Computed values

1. polar orthorhombic HfO<sub>2</sub> in Pca2<sub>1</sub>, F at the O position paired with a missing O atom, charge 0, spin 1/2, on the O site with 3 Hf at a mean 2.10 Å and the O site with 4 Hf at a mean 2.18 Å, about C1 symmetry, nucleus: Hf with 6 O at 2.09 to 2.23 Å, 3.33 Å from the atom with the most spin: r2SCAN on HSE06 geometries (remark: the electron may be partly the host's own) atomic spin population (Voronoi partitioning) 0.152 electrons